{"compound": "β-Si3N4", "system": "Pd incorporated on the Si sublattice (Pd(Si)), charge -2, spin 1, about Cs symmetry, nucleus: Si with 4 N at 1.66 to 1.75 Å, 3.19 Å from the atom with the most spin, mean of 2 alike", "method": "DD-PBE0 on HSE06 geometries", "remark": "the isotropic part lacks core polarization", "isotropic ²⁹Si hyperfine coupling a [MHz]": 4.23, "axial ²⁹Si hyperfine coupling b (A∥ = a + 2b) [MHz]": -0.66}
{"compound": "pristine (010) facet of Pnma NiSi (smallest lattice constant b)", "system": "O atom (bonded to C, and to Si of the surface) of intact adsorbed dicobalt hexacarbonyl tert-butylacetylene, coverage 0.44 per nm²", "method": "PBEsol ΔSCF on r2SCAN+rVV10 geometries", "remark": "not checked against measurements; the thin slab distorts; the surface is metastable, as it has a lower form; partly dissociated, with a bond stretched by over 18%; a bond of the surface opens", "core-level O 1s binding-energy shift (relative to O bonded to C in gaseous CCTBA, after adding the adsorbate-free surface's work function) [eV]": -2.35}
{"compound": "α-quartz SiO2", "system": "Cu–Zr defect pair (Cu(i)–Zr(Si)), charge +2, spin 1/2, about C1 symmetry, nucleus: Si with 4 O at 1.59 to 1.66 Å, 2.82 Å from the atom with the most spin", "method": "HSE06", "net spin on the atom (in its Voronoi cell) [electrons]": 0.001}
{"compound": "initially clean buckled-dimer Si(100)-p(2×2) with 13.5 F atoms added per nm²", "system": "one impact of a neutral 25 eV Xe atom, incident along the normal, aimed at a point 0.1 Å from the highest Si atom, on a line that passes 1.30 Å from F 0.8 Å above the top and 1.50 Å from F 0.6 Å above the top, slab at 0 K, at the moment of the greatest force on the projectile", "method": "r2SCAN", "remark": "not checked against measurements; one trajectory, not a mean", "potential energy (relative to the slab at rest and the projectile far away) [eV]": 8.97}
{"compound": "O3 Pb1 Zr1", "space_group": "Pbam", "system": "Co interstitial (Co(i))", "method": "r2SCAN with HSE06 band edges", "remark": "a lower state may be missing; less sure for a partly filled d or f shell; the host's gap is unsure", "transition level above valence band (+3/+2) [eV]": 1.37, "transition level below conduction band (+3/+2) [eV]": 2.48, "transition level above valence band (+2/+1) [eV]": 2.21, "transition level below conduction band (+2/+1) [eV]": 1.64}
{"compound": "bare Rh(111)", "system": "surface Rh atom (bonded to H and 9 Rh; level with the adsorbate-free surface's top heavy atom) beside the adsorbed product of the step SiH2Cl* → SiH2* + Cl* (earlier: SiH2Cl2 dissociates at its bond to Cl), coverage 1.01 per nm²", "method": "r2SCAN ΔSCF on r2SCAN+rVV10 geometries", "remark": "its lab check passed, but had no case like this; the product may have lower forms", "core-level Rh 3d5/2 binding energy (from the Fermi level, calibrated to one measured line) [eV]": 306.64, "core-level Rh 3d5/2 binding-energy shift (relative to the substrate's own line) [eV]": -0.58, "initial-state part of the Rh 3d5/2 shift (relative to the substrate's own line) [eV]": -0.63, "final-state (screening) part of the Rh 3d5/2 shift (relative to the substrate's own line) [eV]": 0.05}
{"compound": "N vacancy with 2 F atoms added near the interface between Si2N2O and Si(001)", "system": "0.2 Å into the Si from interface 1", "method": "HISS", "remark": "one site in one model; includes a wider rearrangement of the stack; not checked against measurements", "binding energy (positive if bound) relative to 2 free F atoms (charge 0 before and after) [eV]": 10.34}
{"compound": "a single Zn adatom on Hf(0001)", "method": "RPBE", "remark": "the same calculation in r2SCAN+rVV10 missed its lab check on metal adatoms; the slab's magnetism may be an artefact", "adsorption energy from the free atom (negative if bound) [eV]": -1.221}